Simulation summary

[MS1] Al₂BiSbO₈ (space group Immm): calculated electronic band gap = 0.7 eV
[optB88-vdW] Zr₅Mo₂ (space group I4/mmm): calculated electronic band gap = 0.0 eV
[DFT-HSE06] TiV2CrN4 (space group Imma), Imma order with 62% unlike pairs (remark: doubtful): calculated electronic band gap = 0.0 eV
[mTASK] Cd2Ga2O5 (space group R3m): calculated electronic band gap = 1.2 eV
[DFT-PBEsol] LuNiGa₅ (space group P4/mmm), biaxially strained by +4.5% in the (001) plane: calculated electronic band gap = 0.0 eV
[optB88-vdW] discandium carbide (space group P3̄m1), at 16 GPa: calculated electronic band gap = 0.0 eV
[DFT (LDA)] AuCd-type MoPt: calculated electronic band gap = 0.0 eV
[HSE03] NbWS₂Se₂ (space group P3̄m1): calculated electronic band gap = 0.0 eV